Computed values

Within r²SCAN+rVV10, monolayer WS2 on monolayer MoS2 at 0° twist with AbA CaC stacking (sites lettered from the bottom, anions in capitals, strained to a common lattice, in an applied vertical field D/ε0, positive upward, atoms held fixed) (remark: not checked against measurements) is found to have a stacking energy relative to AbA BcB in an external electric field of -2 V/nm of 0.13 meV per unit cell, a stacking energy relative to AbA BcB in an external electric field of -1 V/nm of -0.39 meV per unit cell, a stacking energy relative to AbA BcB in an external electric field of -0.4 V/nm of -0.70 meV per unit cell, a stacking energy relative to AbA BcB in an external electric field of 0 V/nm of -0.90 meV per unit cell, a stacking energy relative to AbA BcB in an external electric field of 0.4 V/nm of -1.11 meV per unit cell and a stacking energy relative to AbA BcB in an external electric field of 1 V/nm of -1.42 meV per unit cell.
Within rev-vdW-DF2, an R-type MoS2 homobilayer midway between the AbA BcB and AbA CaC registries (sites lettered from the bottom, anions in capitals, in an applied vertical field D/ε0, positive upward, atoms held fixed) (remark: not checked against measurements) is found to have a stacking energy relative to AbA BcB in an external electric field of -2 V/nm of 16.79 meV per unit cell, a stacking energy relative to AbA BcB in an external electric field of -1 V/nm of 16.50 meV per unit cell, a stacking energy relative to AbA BcB in an external electric field of -0.4 V/nm of 16.33 meV per unit cell, a stacking energy relative to AbA BcB in an external electric field of 0 V/nm of 16.21 meV per unit cell, a stacking energy relative to AbA BcB in an external electric field of 0.4 V/nm of 16.09 meV per unit cell and a stacking energy relative to AbA BcB in an external electric field of 1 V/nm of 15.90 meV per unit cell.
Within r²SCAN+rVV10, a parallel bilayer of H-MoTe2 midway between AbA BcB and AbA CaC stacking (sites lettered from the bottom, anions in capitals, in an applied vertical field D/ε0, positive upward, atoms held fixed) (remark: not checked against measurements) is found to have a stacking energy relative to AbA BcB in an external electric field of -2 V/nm of 18.99 meV per unit cell, a stacking energy relative to AbA BcB in an external electric field of -1 V/nm of 18.70 meV per unit cell, a stacking energy relative to AbA BcB in an external electric field of -0.4 V/nm of 18.52 meV per unit cell, a stacking energy relative to AbA BcB in an external electric field of 0 V/nm of 18.40 meV per unit cell, a stacking energy relative to AbA BcB in an external electric field of 0.4 V/nm of 18.27 meV per unit cell and a stacking energy relative to AbA BcB in an external electric field of 1 V/nm of 18.08 meV per unit cell.
monolayer MoSe2 on monolayer WSe2 at 0° twist with AbA CaC stacking (sites lettered from the bottom, anions in capitals, strained to a common lattice, in an applied vertical field D/ε0, positive upward, atoms held fixed) was studied in DFT-LDA (remark: not checked against measurements), where its stacking energy relative to AbA BcB in an external electric field of -2 V/nm equals 3.11 meV per unit cell, its stacking energy relative to AbA BcB in an external electric field of -1 V/nm equals 2.42 meV per unit cell, its stacking energy relative to AbA BcB in an external electric field of -0.4 V/nm equals 2.01 meV per unit cell, its stacking energy relative to AbA BcB in an external electric field of 0 V/nm equals 1.74 meV per unit cell, its stacking energy relative to AbA BcB in an external electric field of 0.4 V/nm equals 1.46 meV per unit cell and its stacking energy relative to AbA BcB in an external electric field of 1 V/nm equals 1.05 meV per unit cell.